Calculated properties

## Zn2InNbN4 [I-42m], La on Zn's site
a hydrogen-like model (on r2SCAN+rVV10's band mass) results
remark: a hydrogen-like estimate
lanthanum donor binding energy below the conduction band edge with the HSE06 hybrid functional: 0.09 eV
HSE06 depth of the defect's deepest level from the nearer band edge: 0.09 eV

## Sr$_2$CaO$_3$ [P-3m1], La replacing Sr
a hydrogen-like model (on r2SCAN+rVV10's band mass) results
remark: a hydrogen-like estimate
lanthanum donor binding energy below the conduction band edge with the HSE06 hybrid functional: 0.03 eV
HSE06 depth of the defect's deepest level from the nearer band edge: 0.03 eV

## ZnO [Pbca], La replacing Zn
a hydrogen-like model (on r2SCAN's band mass) results
remark: a hydrogen-like estimate
lanthanum donor binding energy below the conduction band edge with the HSE06 hybrid functional: 0.04 eV
HSE06 depth of the defect's deepest level from the nearer band edge: 0.04 eV